First-principles data

trigonal GaGe2SbTe5 (P3m1, no. 156), (0001) plane strained biaxially by +1.5%, remaining dimensions unchanged
functional: PBE+rVV10L
density of states within about 0.2 eV of the Fermi level: 0.316 states/eV per atom

orthorhombic CuAg2Co (Pmm2, no. 25), external pressure of 6 GPa
functional: DFT (r2SCAN)
density of states within about 0.2 eV of the Fermi level: 0.367 states/eV per atom
mean Fermi velocity: 5.978 10⁵ m/s
spin polarisation near the Fermi level: -31.21 %
largest spin moment on one atom: 1.985 μB

rhombohedral PbSb2P2I2 (R3m, no. 160)
functional: DFT-PBE
density of states within about 0.2 eV of the Fermi level: 0.577 states/eV per atom

rhombohedral Zn2AuCuGe2 (R3m, no. 160), -1% [0001] uniaxial strain
functional: DFT-PBEsol
density of states within about 0.2 eV of the Fermi level: 0.305 states/eV per atom
energy relative to the unstrained cell: 0.525 meV/atom
uniaxial stress, positive in tension: -0.741 GPa

orthorhombic B5N2As3 (Imm2, no. 44), lattice parameters set to B5N2P3 values
functional: DFT (LDA)
density of states within about 0.2 eV of the Fermi level: 0.019 states/eV per atom

orthorhombic Cu4AuPd3 (Pmm2, no. 25), -3% [001] uniaxial strain
functional: DFT (r2SCAN)
remark: doubtful: the k-mesh, or the interpolation on it, may be too coarse
density of states within about 0.2 eV of the Fermi level: 0.364 states/eV per atom

hexagonal Pd3Ti3GeSi2 (P-62m, no. 189), (0001) plane strained biaxially by -3.6%, remaining dimensions unchanged
functional: DFT (r2SCAN)
density of states within about 0.2 eV of the Fermi level: 0.478 states/eV per atom
energy relative to the unstrained cell: 53.89 meV/atom
mean in-plane stress, positive in tension: -17.20 GPa

tetragonal LiInO (P4/mmm, no. 123), external pressure of 10 GPa
functional: DFT-PBEsol
density of states within about 0.2 eV of the Fermi level: 0.130 states/eV per atom

monoclinic Hf2Ti3C2N3 (Cm, no. 8), (010) plane strained biaxially by -4.5%, remaining dimensions unchanged
functional: DFT-PBE
density of states within about 0.2 eV of the Fermi level: 0.281 states/eV per atom

hexagonal Li6CSe (P-6m2, no. 187), external pressure of 6 GPa
functional: DFT-PBE
density of states within about 0.2 eV of the Fermi level: 0.105 states/eV per atom

orthorhombic AuCoGeSi (Pmn2_1, no. 31), -3.6% isotropic strain within the (010) plane
functional: DFT-PBEsol
density of states within about 0.2 eV of the Fermi level: 0.382 states/eV per atom
energy relative to the unstrained cell: 23.71 meV/atom
mean in-plane stress, positive in tension: -7.240 GPa

cubic NiNbSi (F-43m, no. 216), -0.75% isotropic strain within the (111) plane
functional: DFT (LDA)
density of states within about 0.2 eV of the Fermi level: 0.890 states/eV per atom
mean Fermi velocity: 3.246 10⁵ m/s
energy relative to the unstrained cell: 1.737 meV/atom
mean in-plane stress, positive in tension: -2.468 GPa

cubic FeSi (P2_13, no. 198), lattice parameters set to RuSi values
functional: DFT-PBEsol
density of states within about 0.2 eV of the Fermi level: 0.897 states/eV per atom
spin polarisation near the Fermi level: -72.05 %
largest spin moment on one atom: 1.149 μB

hcp Pd
functional: DFT-PBE
density of states within about 0.2 eV of the Fermi level: 2.442 states/eV per atom
mean Fermi velocity: 2.350 10⁵ m/s

trigonal Al2CaSi2 (P-3m1, no. 164), +2% isotropic strain within the (0001) plane
functional: DFT-PBE
density of states within about 0.2 eV of the Fermi level: 0.156 states/eV per atom
energy relative to the unstrained cell: 7.820 meV/atom
mean in-plane stress, positive in tension: 2.904 GPa

HfTa2MoC4 (Pmm2)
functional: DFT-PBEsol
density of states within about 0.2 eV of the Fermi level: 0.348 states/eV per atom